{"compound": "polar orthorhombic (Pca21) Hf0.5Zr0.5O2 with La on 6.25% of the cation sites and compensating vacancies on 1.56% of the O sites", "system": "(001) film at 0% biaxial strain, one quasi-random Hf15Zr15La2O63 cell", "method": "r²SCAN+rVV10", "average transverse effective charge Z*T of La [e]": 4.30, "average transverse effective charge Z*T of Hf [e]": 5.23, "average transverse effective charge Z*T of Zr [e]": 5.29, "average transverse effective charge Z*T of O [e]": -2.64}
{"compound": "charge-compensated La-doped tetragonal ZrO2 (P42/nmc) with La on 12.5% of cation sites and vacancies on 3.12% of O sites", "system": "clamped to the polar phase's (111) plane at +2% biaxial strain, in its own lowest orientation, one quasi-random Zr28La4O62 cell", "method": "r²SCAN+rVV10", "remark": "the tetragonal cell is distorted, and is tetragonal only on average", "average transverse effective charge Z*T of La [e]": 4.22, "average transverse effective charge Z*T of Zr [e]": 5.32, "average transverse effective charge Z*T of O [e]": -2.67}